First-principles data

[r²SCAN+rVV10] Pr-doped polar orthorhombic Hf0.5Zr0.5O2 (Pca2₁) with Pr on 6.25% of cation sites and charge-compensating vacancies on 1.56% of O sites, zero stress, one Hf15Zr15Pr2O63 special quasirandom structure (SQS): effective coordination number of Pr = 6.5, mean bond length of Pr = 2.363 Å, effective coordination number of Hf = 6.7, mean bond length of Hf = 2.132 Å, effective coordination number of Zr = 6.6, mean bond length of Zr = 2.141 Å
[r²SCAN+rVV10] tetragonal (P42/nmc) Hf0.5Zr0.5O2 with Pr on 18.8% of the cation sites and compensating vacancies on 4.69% of the O sites, stress-free, one quasi-random Hf13Zr13Pr6O61 cell (remark: the tetragonal cell is distorted, and is tetragonal only on average; nearer to cubic than to tetragonal): effective coordination number of Pr = 7.4, mean bond length of Pr = 2.419 Å, effective coordination number of Hf = 6.6, mean bond length of Hf = 2.130 Å, effective coordination number of Zr = 6.5, mean bond length of Zr = 2.153 Å